amorphous InGaZnO4, O atom (bonded to 1 In, 1 Ga and 1 Zn; 2.56 Å from the defect) at an O vacancy (charge +2; the missing O was bonded to 2 Ga and 1 Zn; nearest metals Ga at 2.3 Å, Zn at 2.4 Å, Ga at 2.4 Å, Ga at 3.1 Å and In at 3.5 Å) | LAK on r2SCAN geometries (remark: such values missed their lab check; a learned potential made the glass) | nuclear quadrupole coupling constant C_Q of ¹⁷O 4.79 MHz
Ca3Ir4Si4 (space group I-43m), r2SCAN lattice parameters and atomic positions | LAK | Fermi velocity averaged over the Fermi surface 3.27 ×10⁵ m/s
surface step RhF* + H* → Rh* + HF* on a Rh(111) surface | optB88-vdW//rev-vdW-DF2 (remark: the same calculation in rev-vdW-DF2 missed its lab check; the saddle is only one stage's, and another may be higher; DFT didn't follow the whole path) | ETS − EIS, with the reactants adsorbed separately as the initial state 0.97 eV
polar orthorhombic (Pca21) Hf0.5Zr0.5O2 with Bi on 18.8% of the cation sites and compensating vacancies on 4.69% of the O sites, zero stress, single Hf13Zr13Bi6O61 SQS, lowest-energy unconstrained switching path found, 32 f.u. reversed | r2SCAN (remark: not checked against measurements) | ferroelectric switching barrier 42.7 meV per formula unit
zincblende Ge0.5Si0.5, rhodium substitutional on germanium (RhGe) | DD-RSH-CAM | maximum stable charge state 1 e | minimum stable charge q_min -1 e
otherwise clean GaAs(110), reaction H* + H* → H2(g) (recombinative desorption) at two bonded surface atoms (Ga-H and As-H), 1.35 nm² cell | ωB97M-V//r2SCAN+rVV10 (remark: r2SCAN+rVV10 missed its lab check on barriers; a higher saddle may lie on the way) | ΔE‡ 1.64 eV | reverse activation barrier measured from the adsorbed final state 1.52 eV
Si-C cleavage by HF2⁻(aq) in Si(OH)3-C(SiH3)3 (cluster model for SiC or SiCO), microsolvated by 3 extra waters, 1 mol/L etchant, associative route | r2SCAN-D4/SMD//B3LYP-D4 (remark: this method missed its lab check; in ωB97M-V/SMD it lies below a neighboring minimum, so is no barrier from that side) | G_rel of the 3rd TS (3 H transfers, T = 25 °C, separated reactants as reference) 27.4 kJ mol⁻¹
a-Si3N4 surface bearing 4.3 NH2 groups and 4.3 NH groups per nm², reaction N-H* + TiBr4 → N-TiBr3* + HBr, A = 1.16 nm², P = 10 Pa | transition-state theory on HSE06-D3(BJ)//r2SCAN+rVV10 (remark: r2SCAN+rVV10 missed its lab check on sticking probabilities; includes a surface proton's move; its edge-sharing tetrahedra may be unusually reactive; one patch of a glass that a learned potential made; the saddle may be that of another motion; the slab has a lower form) | Ea(from adsorbed state, 250 °C) in the Arrhenius rate law 1.31 eV | log10 k_fwd (k_fwd in s⁻¹, adsorbed reactant) at 250 °C 0.4